First-principles data

| Compound | Space group | Theory | ΔEf [eV atom⁻¹] |
|---|---|---|---|
| Li4Lu5Zr10N20 (lithium lutetium zirconium nitride) | C2/m, monoclinic | DFT-PBEsol | -1.60 |